Calculated properties

When Hf<sub>3</sub>B<sub>2</sub>N [P-3m1] (under uniaxial strain of -2.4% in the [0001] direction) is calculated with PET-OMat-S (machine-learned potential), the energy difference ΔE with respect to the unstrained lattice is 5.402 meV per atom and the uniaxial stress (+ tensile, − compressive) is -5.502 GPa.

When Ta<sub>3</sub>Ni<sub>4</sub> intermetallic [I4/mmm] (under uniaxial strain of +1% in the [100] direction) is calculated with MACE-MPA-0 (machine-learned potential), the energy difference ΔE with respect to the unstrained lattice is 0.458 meV per atom and the uniaxial stress (+ tensile, − compressive) is 1.061 GPa.